{"compound": "ordered WSe0.25Te1.75", "space_group": "P3m1", "method": "rev-vdW-DF2", "volume [Å^3/atom]": 24.8}
{"compound": "D023 Al3Hf", "space_group": "I4/mmm", "system": "under 5 GPa", "method": "DFT-r2SCAN", "volume [Å^3/atom]": 16.2}